First-principles data

According to r²SCAN+U, NaCoPO$_{4}$ (#14) (T = 300 K) has a median phonon MFP for thermal transport of 27 nm and a median lifetime of heat-carrying phonons of 9.2 ps.

At the DFT (r2SCAN) level, double perovskite Sr$_{2}$MgMoO$_{6}$ (#87) (T = 300 K) shows a median phonon MFP for thermal transport of 1.6 nm, a median speed of heat-carrying phonons of 2.6 km s⁻¹ and a median lifetime of heat-carrying phonons of 0.65 ps.

At the DFT (r2SCAN) level, Cu$_{2}$PO$_{4}$ (#2) (T = 300 K) shows a median phonon MFP for thermal transport of 2.7 nm and a median lifetime of heat-carrying phonons of 1.9 ps.

According to DFT (r2SCAN), Ca3Rh2Ge3O12 (Ia-3d) (at 600 K) has a median phonon MFP for thermal transport of 28 nm, a median speed of heat-carrying phonons of 3.4 km s⁻¹ and a median lifetime of heat-carrying phonons of 7.3 ps.

According to r²SCAN+U, Y2Co(SO4)2(TeO3)2 (P-1) (at 300 K) has a median phonon MFP for thermal transport of 14 nm.

At the DFT (r2SCAN) level, alpha-Na$_{2}$Si$_{2}$O$_{5}$ (T = 300 K) shows a median phonon MFP for thermal transport of 10 nm and a median lifetime of heat-carrying phonons of 3.2 ps.

According to DFT (r2SCAN), K$_{2}$SmMoO$_{4}$(PO$_{4}$) (#73) (T = 300 K) has a median phonon MFP for thermal transport of 1.9 nm and a median lifetime of heat-carrying phonons of 1.3 ps.

At the DFT (r2SCAN) level, Mn2Ru(CN)6 (P-31m) (at 300 K) shows a median phonon MFP for thermal transport of 29 nm, a median speed of heat-carrying phonons of 2.8 km s⁻¹ and a median lifetime of heat-carrying phonons of 8.9 ps.

According to DFT (r2SCAN), LiCa$_{4}$B$_{3}$N$_{6}$ (#229) (T = 300 K) has a median phonon MFP for thermal transport of 11 nm.

At the r²SCAN+rVV10 level, YO(NO3) (Pcca) (at 300 K) shows a median phonon MFP for thermal transport of 6.8 nm, a median speed of heat-carrying phonons of 2.9 km s⁻¹ and a median lifetime of heat-carrying phonons of 2.6 ps.

At the r²SCAN+U level, Fe2(HPO3)3 (P63/m) (at 300 K) shows a median phonon MFP for thermal transport of 34 nm and a median lifetime of heat-carrying phonons of 11 ps.

At the DFT (r2SCAN) level, Sc$_{2}$(CN$_{2}$)$_{3}$ (#167) (T = 300 K) shows a median phonon MFP for thermal transport of 40 nm and a median lifetime of heat-carrying phonons of 11 ps.

At the r²SCAN+U level, Ba$_{4}$MnSb$_{3}$O$_{12}$ (#229) (T = 300 K) shows a median phonon MFP for thermal transport of 25 nm, a median speed of heat-carrying phonons of 2.9 km s⁻¹ and a median lifetime of heat-carrying phonons of 7.5 ps.

At the DFT (r2SCAN) level, Hf(SO$_{4}$)$_{2}$ (#62) (T = 300 K) shows a median phonon MFP for thermal transport of 7.4 nm and a median lifetime of heat-carrying phonons of 3.0 ps.

According to DFT (r2SCAN), CaTa$_{2}$O$_{6}$ (#136) (T = 300 K) has a median phonon MFP for thermal transport of 7.1 nm and a median lifetime of heat-carrying phonons of 2.1 ps.

According to DFT (r2SCAN), CdP$_{2}$O$_{6}$ (#15) (T = 300 K) has a median phonon MFP for thermal transport of 10 nm and a median lifetime of heat-carrying phonons of 4.7 ps.